{"compound": "ThAu2In", "system": "(110) film, approx. thickness 12 Å, Pd instead of the outermost Au", "method": "HSE", "DOS within ~0.2 eV of EF [states/eV per atom]": 0.395}
{"compound": "TiNb2B2", "space_group": "P4/mbm", "system": "(100) surface, 12.2 Å film", "method": "GGA-PBEsol", "DOS within ~0.2 eV of EF [states/eV per atom]": 0.833}
{"compound": "Ti4Mo3", "space_group": "C2/m", "system": "(100) surface, 9.5 Å film", "method": "r2SCAN+SOC", "DOS within ~0.2 eV of EF [states/eV per atom]": 1.199}
{"compound": "(11-20) Cu6Al surface", "space_group": "R-3m", "system": "thickness t = 3.9 Å", "method": "r2SCAN+D3(BJ)-ATM", "DOS within ~0.2 eV of EF [states/eV per atom]": 0.363}
{"compound": "YGaI", "space_group": "P-3m1", "method": "rVV10", "DOS within ~0.2 eV of EF [states/eV per atom]": 0.196}
{"compound": "(100) Ni2InSn2 surface", "space_group": "Pmmn", "system": "thickness t = 8.8 Å", "method": "r2SCAN+rVV10", "DOS within ~0.2 eV of EF [states/eV per atom]": 0.430}
{"compound": "(0001) PdNi2Sn4 surface", "space_group": "R-3m", "system": "thickness t = 8.9 Å", "method": "HISS", "DOS within ~0.2 eV of EF [states/eV per atom]": 0.412}
{"compound": "(11-20) Mg2Ti4CN surface", "space_group": "P-3m1", "system": "thickness t = 6.1 Å", "method": "GGA-PBEsol", "DOS within ~0.2 eV of EF [states/eV per atom]": 0.989}